Simulation summary

r²SCAN+rVV10 run on bare monoclinic HfO2(001), surface Hf atom (bonded to 4 O, and to N of the adsorbate; 0.8 Å below the adsorbate-free surface's top heavy atom) beside reacted SiMe3(NHSiMe3) (split into C3H10NSi (on Hf) and C3H9Si (on O)), coverage 0.95 per nm² (remark: the surface is metastable, as it has a lower form; other products may be lower) finished: length of the shortest hafnium–oxygen bond = 1.91 angstrom, longest Hf–O bond length = 2.13 angstrom, d(Hf–N_ads) = 2.21 angstrom